Simulation summary

We ran r2SCAN+rVV10 on rhombohedral Ra₂NF (space group R-3m, rhombohedral) and found that its me* in the ab plane is 0.54 m₀ and its effective electron mass in the c direction is 0.53 m₀.